NbMnIr$_6$ [P-6m2, #187], Mössbauer hyperfine parameters of 193Ir; DFT (r2SCAN); ⟨δ⟩ relative to Ir metal: 0.47 mm/s
Ba$_2$InIrO$_6$ [C2/m, #12], Mössbauer hyperfine parameters of 193Ir; DFT (r2SCAN); ⟨δ⟩ relative to Ir metal: -0.16 mm/s
Mg$_4$Ir$_2$AlSi [P-6m2, #187], Mössbauer hyperfine parameters of 193Ir; DFT (r2SCAN); ⟨δ⟩ relative to Ir metal: 0.82 mm/s
Ce5Ir4 [Pnma], 193Ir Mössbauer spectrum; DFT (r2SCAN); ⟨δ⟩ relative to Ir metal: 2.74 mm/s